Si(001)-2×1 with all other surface sites capped by H, band of the rock of SiH3 bonded to Si (mixed with the motion of the slab's own bonds; 4 modes per cell) at the reacting site after the step Si2H6(g) → SiH3* + SiH3* (at the two atoms of one dimer (bare Si and bare Si)), 2.4 nm² surface cell | rev-vdW-DF2 (remark: not checked against measurements; the product may have lower forms) | out-of-plane IR intensity per cell 0.8 km/mol
the transition state of the gas-phase reaction HCl + Si(NH2)4 → NH3 + SiCl(NH2)3, singlet path, step 2 of 2; second reactant: a molecular model of an amino group; surface modeled: silicon nitride | ωB97X-D3(BJ) | Si–Cl separation for the bond created by the reaction 2.66 Å | Mayer bond order of the Si–Cl bond formed in the reaction 0.47
Sr-site co-substituted SrTiO3 perovskite (1 Bi + 1 Na, 4-f.u. cell), lowest-energy ordering sampled, stress-free Pm structure, pseudocubic axes labeled so that a ≤ b ≤ c | PBEsol on r2SCAN+rVV10 geometries (remark: not checked against measurements) | avg. Sr Born effective charge (BEC, aa component) 2.55 e | mean Born effective charge Z*bb of Sr 2.60 e | mean cc component of the Born effective charge tensor of Sr 2.54 e | avg. Na Born effective charge (BEC, aa component) 1.22 e | mean Born effective charge Z*bb of Na 1.20 e | mean cc component of the Born effective charge tensor of Na 1.19 e
reaction Ir(acac)(CO)2* → Ir(CH3C(O)CC(CH3)O)(CO)2* + H* on Ir(111) precovered with 1.2 acac per nm², 1.61 nm² cell, acac: acetylacetonate | r2SCAN+rVV10//rev-vdW-DF2 (remark: the same calculation in rev-vdW-DF2 missed its lab check on clean surfaces' barriers) | transition-state energy relative to the adsorbed reactant 0.78 eV | ETS − E(gas-phase reactant) -2.54 eV | change in transition-state energy from the clean surface, with both energies relative to the gas 0.03 eV
fluorinated α-Al2O3(0001) with 15.3 F/nm², ligand transfer F* + SiHCl(CH3)2 → Cl* + SiHF(CH3)2, which hands Cl to a top Al atom (originally bonded to 3 O and 3 F), 1.37 nm² supercell | r2SCAN+rVV10 | Bader charge of the reacting F atom in the activated complex -0.92 e | Bader charge of the reacting Si atom in the activated complex 2.89 e | Bader charge of the reacting Cl atom in the activated complex -0.76 e
wurtzite AlN (space group P63mc), H on N's site, charge -1, 1 unpaired electron, H relaxed off the site, like an interstitial beside a vacancy, no free-carrier scattering, 1e20 defects/cm³ | PBEsol (partly with r2SCAN force constants) + T-matrix and Boltzmann transport (remark: the same calculation in r2SCAN missed its lab check on dopants that give free carriers; the defect's scattering is probably a little low; leaves out scattering by the defect's spin or reorientation; the change in the bonds probably reaches beyond the atoms calculated; from a small supercell, whose images affect the defect strongly) | mean defect-induced phonon scattering rate at 2 THz 7.4 ns⁻¹ | mean defect-induced phonon scattering rate at 3 THz 130 ns⁻¹ | mean defect-induced phonon scattering rate at 4 THz 160 ns⁻¹ | mean defect-induced phonon scattering rate at 6 THz 150 ns⁻¹ | mean defect-induced phonon scattering rate at 8 THz 130 ns⁻¹ | mean defect-induced phonon scattering rate at 12 THz 160 ns⁻¹
diffusion of C toward the bulk at the Co/Si-terminated CoSi2(110) surface, C areal density 1.2 nm⁻², from the energetically preferred site in the top 2.15 Å to that 2.15–4.3 Å below the surface | RPBE on rescaled rev-vdW-DF2 geometries (remark: not checked against measurements; a lower route may have been missed) | overall activation energy (no ZPE) 1.45 eV
aqueous [Ga(CH4N2O)(H2O)5]³⁺, octahedral, singlet, ligand bound by 1 carbonyl O; ligand, in any protonation state: urea | ωB97M-V/SMD//B3LYP-D4 with no outer waters | Ga charge in Knizia's intrinsic atomic orbital scheme 1.41 e | intrinsic atomic orbital charge on the urea ligand 0.32 e | average net charge per water ligand from IAO population analysis 0.25 e | most positive H atomic charge (IAO) 0.458 e
Σ13 (001) twist grain boundary in fcc Cu | GGA-PBEsol (remark: the same calculation in r2SCAN missed its lab check) | GBE (grain boundary energy) 0.773 J/m^2
amorphous SiO2 with 4.1 OH per nm², C atom (in CF2; bonded to 2 F, and to O and Si of the surface) of reacted CF2 (inserted into a surface Si-O bond), coverage 0.69 per nm² | HSE06 ΔSCF on r2SCAN+rVV10 geometries (remark: its lab check passed, but had no case like this; one small patch, and a learned potential made the glass; the surface is metastable, as it has a lower form; other products may be lower) | C 1s core ionization energy (relative to the vacuum level of the surface with no adsorbate, calibrated using one experimental peak) 296.35 eV
Ta(NH3)F4* decomposition to TaF4* and NH3* over the N-terminated (10-11) facet of epsilon-TaN | RPBE//rev-vdW-DF2 (remark: this method puts whole depositions too far uphill) | reaction energy at infinite separation of the adsorbed species -0.48 eV
aqueous cleavage of the Si-O bond of SiF3-OSi(CH3)3 (a cluster model of a silylated oxide or low-k film) by HF with H3O⁺, explicit solvation by 3 extra waters, 1 molar etchant in preassociated form, associative channel | ωB97M-V/SMD//B3LYP-D4 (remark: this method missed its lab check) | gas-phase electronic contribution to ΔG‡ at 25 °C 24.6 kJ mol⁻¹ | contribution of implicit solvation to the free energy of activation at 25 °C -47.5 kJ mol⁻¹ | vibrational zero-point term in the activation Gibbs energy at T = 25 °C 17.2 kJ mol⁻¹ | thermal enthalpy correction to ΔG‡ (excluding ZPE) at 25 °C -1.2 kJ mol⁻¹ | entropic contribution (−TΔS‡) to the Gibbs free energy of activation at 25 °C 60.7 kJ mol⁻¹
the gas-phase dissociative ionization e⁻ + SnH2Cl2 → SnHCl2 + H⁺ + 2 e⁻ | ωB97M-V//ωB97X-D3(BJ) (remark: not checked against measurements) | minimum energy thermochemically required for the reaction at 0 K 16.49 eV
oxygen vacancy (V_O) close to the interface between amorphous HfO2 and amorphous Al2O3, d = 0.5 Å from interface 2 into a-Al2O3, first shell 2 Al / 1 Hf | HISS (remark: one site in one model; a nearby site is lower; a lower state of another sort isn't counted; not converged with the cell's size; a lower structure may be missing; the same calculation in HSE06 missed its lab check) | Et − Ev (+2/0), a-HfO2 3.52 eV
reaction FeCl(CO)(g) + e⁻ → FeCl⁻(g) + CO(g) | PBE0-D3(BJ)//ωB97X-D3(BJ) (remark: not checked against measurements) | minimum energy thermochemically required for the reaction at 0 K 0.17 eV
hexagonal lanthanum sesquioxide (space group #164), Cr substitutional on La | r²SCAN | d_min(Cr–O), q = +3 1.64 Å | off-center distance of the Cr dopant, charge state +3 0.74 Å | d_min(Cr–O), q = +2 1.67 Å | off-center distance of the Cr dopant, charge state +2 0.75 Å | d_min(Cr–O), q = +1 1.78 Å | off-center distance of the Cr dopant, charge state +1 0.72 Å